Simulation summary

compound & space group & case & theory & remark & result \\
\hline
Al$_{3}$Cu$_{3}$Ni & R3m, no. 160 & (11$\bar{2}$0) slab, 4.0-Å-thick slab & HSE06 hybrid DFT & - & density of states within about 0.2 eV of the Fermi level 0.468 states/eV per atom \\
SnAsTe$_{3}$ & R3m, no. 160 & atomically thin sheet, 3L & r2SCAN+rVV10 & - & density of states within about 0.2 eV of the Fermi level 0.448 states/eV per atom \\
BiCaO$_{2}$I & I4mm, no. 107 & - & DFT-LDA & - & volume 20 Å³ per atom \\
InPd$_{12}$Y$_{3}$ & P4/mmm, no. 123 & - & r2SCAN meta-GGA & - & density of states within about 0.4 eV of the Fermi level 0.553 states/eV per atom \\
WMo2VTe8 & P3m1 & neutral Te vacancy (site 2 of 8), 36-atom cell & BEEF-vdW & - & net spin moment of the cell 4.97 μB; largest spin moment on one atom 0.985 μB \\
MnMg$_{4}$STe$_{4}$ & I$\bar{4}$, no. 82 & (100) slab, 19.7-Å-thick slab & DFT (PBEsol) & - & mean distance to the nearest neighbour 2.588 Å; distance between the film's outermost nuclei 18.67 Å; shortest distance between two atoms 2.459 Å \\
W2V2S5Te3 & Pm & - & r2SCAN meta-GGA & - & density of states within about 0.4 eV of the Fermi level 0.506 states/eV per atom \\
Zr3NbCo8 & R3m & - & AM05 & doubtful: it includes the strain energy of another functional's geometry & formation energy -0.3 eV per atom \\
Pt$_{2}$Mg$_{5}$Ba & Immm, no. 71 & (010) slab, 12.2-Å-thick slab & v2-sregTM & - & density of states within about 0.2 eV of the Fermi level 0.564 states/eV per atom \\
PtBaGe$_{3}$ & I4mm, no. 107 & $\mathrm{Pd_{Pt}}$, 1 in every 5 substituted & r2SCAN meta-GGA & - & substitution energy 0.5 eV \\
AuSn & Pm$\bar{3}$m, no. 221 & (110) slab, 12.3-Å-thick slab & DFT (PBEsol) & - & surface energy 0.5 J/m² \\
V$_{2}$Mo$_{2}$Se$_{7}$Te & Cm, no. 8 & neutral $\mathrm{v_{Se}}$ (site 6 of 7), supercell of 24 atoms & rVV10 & - & mean outward shift of the defect site's first shell of neighbours 0.323 Å; largest shift of a host atom 0.578 Å \\
Fe4Co4PtNi & Amm2 & (010) surface, 7.2 Å film & BLYP & - & work function 3.9 eV \\
CaPd2NiGa4 & R-3m & (10-10) surface, 6.0 Å film & HISS & - & computed band gap 0.0 eV \\
DyTlSe2 & R-3m & - & r2SCAN meta-GGA & - & density of states within about 0.2 eV of the Fermi level 0.794 states/eV per atom; mean Fermi velocity 0.845 10⁵ m/s; spin polarisation near the Fermi level -89.07 %; largest spin moment on one atom 4.725 μB \\
PtCs$_{3}$O$_{4}$ & I4/mmm, no. 139 & $\mathrm{N_{O}}$, 1 in every 16 substituted & SevenNet-l3i5 (machine-learned potential) & - & substitution energy 3.5 eV \\
AgAuMg$_{2}$ & - & thin (110)-oriented layer, ca. 9 Å thick, outermost silver exchanged for palladium & rev-vdW-DF2 & doubtful & density of states within about 0.2 eV of the Fermi level 0.384 states/eV per atom \\
InGeGaTe$_{3}$ & P3m1, no. 156 & - & DFT (PBEsol) & - & density of states within about 0.4 eV of the Fermi level 0.385 states/eV per atom \\
Au$_{2}$GeSb & R$\bar{3}$m, no. 166 & - & HISS & - & density of states within about 0.4 eV of the Fermi level 0.376 states/eV per atom \\
Co$_{8}$MoNbTa$_{2}$ & P3m1, no. 156 & neutral $\mathrm{V_{Co}}$ (site 1 of 4), 36-atom simulation cell, with respect to the elemental phases & DFT (PBEsol) & - & formation energy 2.1 eV \\
Ti5Pt3Ni2Ge5 & C2 & neutral Ti vacancy (site 3 of 3), 30-atom cell & r2SCAN+rVV10 & - & computed widest gap near the Fermi level 0.358 eV; computed gap between filled and empty levels 0.000 eV \\
Zr3As2 & - & (001) film, about 10 Å thick, with Hf for the outermost Zr & HSE06 hybrid DFT & - & density of states within about 0.2 eV of the Fermi level 0.454 states/eV per atom \\
Al8C3N4 & R-3m & Mn substituting for Al (next to 1 C and 3 N), 1 in 24 & optPBE-vdW & doubtful & net spin moment of the cell 3.601 μB \\
Pt4NiPd3Ge4 & I-42m & - & r2SCAN meta-GGA & - & computed band gap 0.0 eV \\
Au$_{4}$Ta & C2/m, no. 12 & neutral $\mathrm{V_{Au}}$ (site 2 of 2), supercell of 30 atoms & r2SCAN meta-GGA & - & density of states within about 0.4 eV of the Fermi level 0.607 states/eV per atom \\
GeSi3C3Sn & C2 & N substituting for C (site 4 of 4), 1 in 12 & r2SCAN meta-GGA & - & substitution energy 0.0 eV \\
ordered Hf$_{0.5}$Ti$_{0.5}$Ni & R$\bar{3}$m, no. 166 & (11$\bar{2}$0) slab, 4.1-Å-thick slab & PET-OMat-S (machine-learned potential) & - & surface energy 1.7 J/m² \\
Zr5AlC2 & P-6m2 & - & r2SCAN meta-GGA & - & density of states within about 0.4 eV of the Fermi level 0.495 states/eV per atom \\
ordered W$_{0.2}$Mo$_{0.8}$Se$_{2}$ & Cm, no. 8 & atomically thin sheet, 2L & r2SCAN+SOC & doubtful & electron affinity 4.0 eV \\
InAgAu$_{2}$Y$_{3}$Mg$_{2}$ & Amm2, no. 38 & - & DFT (PBEsol) & - & formation energy -0.6 eV per atom \\
Mo$_{7}$Nb$_{9}$ & Pm$\bar{3}$m, no. 221 & $\mathrm{Ta_{Nb}}$ (next to 8 Nb), 1 in every 18 substituted & r2SCAN+SOC & doubtful: it includes the strain energy of another functional's geometry & substitution energy 0.0 eV \\
ordered Ba$_{0.75}$Sr$_{0.25}$Mg$_{2}$ & R3m, no. 160 & neutral $\mathrm{V_{Sr}}$, 48-atom simulation cell, with respect to the elemental phases & HSE06 hybrid DFT & doubtful: it includes the strain energy of another functional's geometry & formation energy 1.5 eV \\